Crystal; Case; Theory; Remark; Disproportionation energy U_eff for 2 D^q → D^(q+1) + D^(q−1), q = +1 [eV]
H_i near the interface of nitrided SiO2 with polar-face 4H-SiC; in a-SiO2 at a distance of 1.1 Å from interface 1, where the 4H-SiC (0001) Si face meets nitrided SiO2, attached to 1 C when q = +2 and 1 Si when q = -1; TASK; "one site in one model; includes a wider rearrangement of the stack; the same calculation in HSE06 missed its lab check"; 1.99